Ce₂CoNiN (P4/mmm) | WC | magnetic moment 0.1 Bohr magnetons per atom
FePtNi₄ (C2/m), [001]–[010] shear strain: +3.6% | BEEF-vdW | magnetic moment 0.9 Bohr magnetons per atom